Crystal & Symmetry & System & Method & Remark & Result & measured \\
\hline
B1 La1 Ni1 P1 & #129 & - & GGA-PBE & - & calculated bandgap energy 0.00 eV & - \\
hcp rhodium metal (0001) & - & film thickness 19.5 Å & rSCAN & - & calculated bandgap energy 0.00 eV & bulk Rh (Fm-3m): band gap = 0 eV (a metal, no gap) \\
Eu1 Gd1 O2 & #160 & - & GGA-PBE & - & lowest ω$_{opt}$(Γ) (< 0 if imaginary) 69.92 cm⁻¹ & - \\
Cd3S2Se & P3m1 & Br substituting for Se (site 1 of 2), 1 in 6 & r²SCAN & - & energy of substitution 0.77 eV & - \\
La1 Sc1 Si1 (100) & #139 & film thickness 8.7 Å & GGA-PBE & - & average distance from each atom to its closest neighbor 2.890 Å; film thickness (nucleus to nucleus) 7.225 Å; minimum distance between any two atoms 2.742 Å & - \\
Mg1 Pb1 (001) & #12 & film thickness 21.4 Å & PET-OMat-S (machine-learned potential) & - & surface energy 0.34 J m⁻² & - \\
N1 P1 Pb1 Zn1 (11-20) & #156 & film thickness 5.7 Å & rVV10 & doubtful & N(E) within ~0.2 eV of E$_F$ 0.274 states/eV per atom & - \\
Al6 Nb1 Ti1 & #65 & - & GGA-PBE & - & N(E) within ~0.4 eV of E$_F$ 0.326 states/eV per atom & - \\
cadmium indium selenide (CdIn$_2$Se$_4$) & #121 & (101)-oriented surface, film thickness 10.4 Å & GGA-PBEsol & - & calculated bandgap energy 1.01 eV & bulk CdIn2Se4 (α, P-42m): band gap = 1.55 eV (indirect, photoconductivity) \\
Fe1 Pt1 Si4 (11-20) & #166 & film thickness 5.7 Å & LDA & doubtful & N(E) within ~0.2 eV of E$_F$ 0.450 states/eV per atom & - \\
IGZO (InGaZnO$_4$) & #74 & Zn$_{In}^{0}$, 28-atom simulation cell, with respect to the elemental phases & SevenNet-0 (machine-learned potential) & - & energy of formation 1.49 eV & - \\
PtNiGe2 & Pmn21 & (100) surface, 3.6 Å film & r²SCAN & - & N(E) within ~0.2 eV of E$_F$ 0.444 states/eV per atom & - \\
S6 Se1 Sn4 Te1 & #8 & - & r²SCAN & doubtful: it includes the strain energy of another functional's geometry & formation enthalpy -0.43 eV per atom & - \\
Co1 Ni1 Si4 (101) & #123 & film thickness 9.2 Å & GGA-PBEsol & - & work function 5.07 eV & - \\
Hf7TiC4N4 & Pmm2 & - & TPSS & - & N(E) within ~0.4 eV of E$_F$ 0.190 states/eV per atom & - \\
Mg1 S1 Se1 Zn1 & #25 & Br$_{Se}$, site fraction 1/8 & RPBE & doubtful: it includes the strain energy of another functional's geometry & energy of substitution 1.31 eV & - \\
Bi2SSe2 & R-3m & sheet, 2 layers & LDA & - & IP 5.84 eV & - \\
TiSnS2Se2 & P2/m & - & r2SCAN+rVV10 & doubtful: it includes the strain energy of another functional's geometry & formation enthalpy -0.90 eV per atom & - \\
PtCdGa & F-43m & - & GGA-PBEsol & - & ρ 10.78 g/cc; average distance from each atom to its closest neighbor 2.662 Å; average distance d$_{avg}$ from Cd to the 4 nearest atoms 2.662 Å; average distance d$_{avg}$ from Ga to the 4 nearest atoms 2.662 Å & - \\
In2 P1 Sb1 & #160 & C$_{P}$, 25% C substitution & GGA-PBE & - & N(E) within ~0.4 eV of E$_F$ 0.173 states/eV per atom & - \\
B2PAs & P-4m2 & neutral P interstitial, 32-atom cell, from the pure elements & SCAN & doubtful: it includes the strain energy of another functional's geometry & energy of formation 6.51 eV & - \\
C1 Ge4 Si1 Sn4 & #44 & - & GGA-PBEsol & - & N(E) within ~0.4 eV of E$_F$ 0.163 states/eV per atom & - \\
Ag1 Pt2 Zn1 & #123 & - & r2SCAN+SOC & - & N(E) within ~0.4 eV of E$_F$ 0.425 states/eV per atom & - \\
NGO (NdGaO$_3$) & #167 & - & GGA-PBEsol & - & ρ 7.670 g/cc; average distance from each atom to its closest neighbor 2.038 Å; lattice parameter along the a axis 5.483 Å; c 13.07 Å; average distance d$_{avg}$ from Ga to the 6 nearest atoms 1.967 Å & NdGaO3 (orthorhombic, Pnma): density = 7.57 g/cm³ (single crystal) \\
Ag1 Ca1 (100) & #63 & film thickness 4.1 Å & PET-OMat-S (machine-learned potential) & - & surface energy 0.59 J m⁻² & - \\
Si2 Sn1 (100) & #141 & 4.1 Å thick hydrogen-passivated film & WC & - & CBM depth below vacuum 3.47 eV & - \\
Cd1 Cl4 Mg1 & - & two-dimensional (2D) nanosheet & HSE03 & - & calculated maximum bandgap in the neighbourhood of the Fermi energy 5.651 eV; calculated E$_{LUMO}$ − E$_{HOMO}$ 5.651 eV & - \\
As2 Ga3 Sb1 (010) & #44 & film thickness 18.5 Å & GGA-PBEsol & - & average distance from each atom to its closest neighbor 2.492 Å; film thickness (nucleus to nucleus) 17.01 Å; minimum distance between any two atoms 2.463 Å & - \\
As1 S1 Se2 Tl3 & #8 & - & HSE06@PBE & - & calculated bandgap energy 1.19 eV & - \\
Ge7C & P-43m & - & GFN1-xTB (tight binding) & - & mean atomic volume 21.3 Å^3/atom & - \\
Al1 O6 Pb2 Ta1 & #25 & F$_{O}$ (site 4 of 5), 16.7% F substitution & r²SCAN & - & lattice parameter along the a axis 4.120 Å; lattice parameter b 7.737 Å; c 3.962 Å; avg. dopant–NN distance (2 neighbors) 2.060 Å; relative change in volume per atom 3.082 % & - \\
Mo1 O5 W1 & #6 & - & MACE-MPA-0 (machine-learned potential) & - & mean atomic volume 14.3 Å^3/atom & - \\